Simulation summary

formula & symmetry & system & method & remark & result \\
\hline
Ge$_2$Si & P31m & Vac$_{\mathrm{Ge}}^{0}$ defect (next to 4 Ge), 36-atom cell & r2SCAN meta-GGA & doubtful & net spin magnetic moment per cell 0.249 Bohr magnetons; maximum local spin moment 0.041 Bohr magnetons \\
Fe$_2$P$_2$O$_7$ (iron(II) diphosphate) & C2/m & Ge$_{\mathrm{P}}$ defect, 1 in 6 & r2SCAN meta-GGA & - & net spin magnetic moment per cell 25 Bohr magnetons; maximum local spin moment 3.701 Bohr magnetons \\
ordered In$_{0.125}$Ga$_{0.875}$P & I-4m2 & Ge$_{\mathrm{P}}$ defect (next to 4 Ga), 1 in 16 & DD-PBE0 & doubtful & net spin magnetic moment per cell 1 Bohr magnetons \\
ferroelectric LiTaO3 & R3c & Be substituting for Li, 1 in 8 & r2SCAN meta-GGA & doubtful & net spin magnetic moment per cell 0.260 Bohr magnetons; maximum local spin moment 0.076 Bohr magnetons \\
hafnium iron germanide HfFe$_2$Ge & Fm-3m & Vac$_{\mathrm{Fe}}^{0}$ defect, 32-atom cell & rMS-RPBEl & doubtful: the moment doesn't fit the electron count, so bands are partly filled on this k-mesh & net spin magnetic moment per cell 1.776 Bohr magnetons; maximum local spin moment 1.051 Bohr magnetons \\
Ca$_2$SnO$_4$ (dicalcium stannate) & Pbam & Mn$_{\mathrm{Sn}}$ defect, 1 in 8 & AM05 & - & net spin magnetic moment per cell 3 Bohr magnetons; maximum local spin moment 2.736 Bohr magnetons \\
MgZn$_2$SSe$_2$ & I-4m2 & Sb$_{\mathrm{Se}}$ defect, 1 in 10 & r2SCAN meta-GGA & - & net spin magnetic moment per cell 1 Bohr magnetons; maximum local spin moment 0.294 Bohr magnetons \\
IrCoGe2 & Fm-3m & In substituting for Ge, 1 in 16 & GGA-PBEsol & - & net spin magnetic moment per cell 11.45 Bohr magnetons; maximum local spin moment 1.161 Bohr magnetons \\
Ba6Ni5O15 & R32 & Lu substituting for Ba (8-fold site), 1 in 6 & GGA-PBEsol & - & net spin magnetic moment per cell 5.001 Bohr magnetons; maximum local spin moment 1.686 Bohr magnetons \\
CuF$_3$ (copper trifluoride) & P6$_3$22 & Vac$_{\mathrm{F}}^{0}$ defect, 24-atom cell & r2SCAN+D3(BJ)-ATM & doubtful: the cells may be in different spin or electronic states, so their differences needn't come from the stated change & net spin magnetic moment per cell 3 Bohr magnetons \\
LiFeAs$_2$O$_7$ & C2 & Si$_{\mathrm{As}}$ defect, 1 in 6 & mBEEF & - & net spin magnetic moment per cell 14 Bohr magnetons; maximum local spin moment 4.127 Bohr magnetons \\
yttrium indium titanium sulfide Y$_3$In$_3$TiS$_8$ & R-3m & Ti$_{\mathrm{In}}^{0}$ defect, 30-atom cell & r2SCAN+rVV10 & - & net spin magnetic moment per cell 3 Bohr magnetons; maximum local spin moment 1.675 Bohr magnetons \\
β-dimagnesium silicate & - & Ag$_{\mathrm{Si}}$ defect, 1 in 8 & rMS-RPBEl & - & net spin magnetic moment per cell 3 Bohr magnetons; maximum local spin moment 0.755 Bohr magnetons \\
cesium copper sulfide CsCuS & Cmcm & S$_{\mathrm{Cu}}^{0}$ defect, 36-atom cell & DD-r2SCANH & doubtful & net spin magnetic moment per cell 1 Bohr magnetons \\
NaICl2 & P63/mmc & Se substituting for I, 1 in 8 & DFT-LDA & - & net spin magnetic moment per cell 1.001 Bohr magnetons; maximum local spin moment 0.459 Bohr magnetons \\
Rb$_2$ZnGeSe$_4$ & I-42m & P$_{\mathrm{Se}}$ defect, 1 in 16 & GGA-PBEsol & - & net spin magnetic moment per cell 1 Bohr magnetons; maximum local spin moment 0.381 Bohr magnetons \\
Cr4GeSe8 & R-3m & Mn substituting for Cr (site 2 of 2), 1 in 8 & HSE06 hybrid DFT & - & net spin magnetic moment per cell 21.53 Bohr magnetons; maximum local spin moment 3.733 Bohr magnetons \\
Cs2MoF5 & P4/mmm & neutral F vacancy (6-fold site), 32-atom cell & Hartree-Fock & - & net spin magnetic moment per cell 1 Bohr magnetons; maximum local spin moment 2.723 Bohr magnetons \\
TiCu3O4 & P2/m & neutral Cu vacancy (site 3 of 3), 32-atom cell & optB88-vdW & doubtful: the moment doesn't fit the electron count, so bands are partly filled on this k-mesh & net spin magnetic moment per cell 2.58 Bohr magnetons; maximum local spin moment 0.536 Bohr magnetons \\
vanadium telluride VTe$_4$ & Cccm & Va$_{\mathrm{Te}}^{0}$ defect, 30-atom cell & SCAN+rVV10 & doubtful: the moment doesn't fit the electron count, so bands are partly filled on this k-mesh & net spin magnetic moment per cell 6.89 Bohr magnetons; maximum local spin moment 1.678 Bohr magnetons \\
MgTi2O4 & I41/amd & Fe substituting for Mg, 1 in 4 & HSEsol & - & net spin magnetic moment per cell 3.998 Bohr magnetons; maximum local spin moment 3.501 Bohr magnetons \\
Be$_3$Zn$_3$SeTe$_5$ & P3m1 & B$_{\mathrm{Be}}$ defect (site 1 of 3), 1 in 9 & GGA-PBEsol & doubtful & net spin magnetic moment per cell 0.250 Bohr magnetons; maximum local spin moment 0.049 Bohr magnetons \\
gamma-YPS & - & In$_{\mathrm{Si}}$ defect, 1 in 8 & BEEF-vdW & - & net spin magnetic moment per cell 0.999 Bohr magnetons; maximum local spin moment 0.185 Bohr magnetons \\
indium gallium antimonide InGa$_5$Sb$_6$ & P3m1 & Vac$_{\mathrm{Ga}}^{0}$ defect (site 5 of 5), 36-atom cell & r2SCAN+D4 & doubtful: the moment doesn't fit the electron count, so bands are partly filled on this k-mesh & net spin magnetic moment per cell 0.589 Bohr magnetons; maximum local spin moment 0.077 Bohr magnetons \\